First-principles data

| compound | symmetry | functional | remark | formation energy [eV/atom] |
|---|---|---|---|---|
| SiAl2C | No. 166 | DFT-HSE06 | doubtful: it includes the strain energy of another functional's geometry | 0.1 |
| Ga2NiMg6 | No. 189 | SevenNet-l3i5 (machine-learned potential) | - | -0.1 |
| W5V4 | No. 12 | PET-OMat-S (machine-learned potential) | - | -0.1 |
| CaSc2TiP4 | P2/m | MACE-MPA-0 (machine-learned potential) | - | -1.2 |